hexagonal NiMnS2 [P6_3mc, no. 186] by HSE06 => volume 16.0 Å³/atom
tetragonal InUNS2 [P4/nmm, no. 129] by r2SCAN => density 7.40 g/cm³, energy above competing phases 18 meV/atom, cohesive energy 5.02 eV/atom, states at Fermi level 0.73 per eV per atom
Hf9Re4Cu [P63/mmc] by r2SCAN => calculated band gap 0.00 eV
RbPaS3 [P63/mmc] by r2SCAN+rVV10 => volume 30.8 Å³/atom
monoclinic Mn3(NH3)S3 [P2_1/m, no. 11] by r2SCAN+rVV10 => volume 13.3 Å³/atom
orthorhombic Y2Te3 [Fddd, no. 70] by HSEsol => calculated least direct gap 1.07 eV, density 5.49 g/cm³, energy above competing phases -83 meV/atom
monoclinic Li4Mn3CrO8 [C2/m, no. 12] by r2SCAN+U (remark: the magnetic order is undecided) => net moment 0.00 μB/atom
monoclinic RbAg3Te2 [C2/m, no. 12] by r2SCAN+rVV10 => density 6.55 g/cm³, energy above competing phases -29 meV/atom, cohesive energy 3.01 eV/atom
monoclinic MnFeF5 [C2, no. 5] by r2SCAN+U => volume 12.4 Å³/atom
cubic Tl2UTcO6 [Fm-3m, no. 225] by r2SCAN => energy of formation -2.04 eV/atom
tetragonal BaLa2Te4 [I-42d, no. 122], spin-unpolarized by r2SCAN+rVV10 => energy of formation -1.96 eV/atom
trigonal K2Fe4O7 [P-31m, no. 162] by r2SCAN => net moment 0.00 μB/atom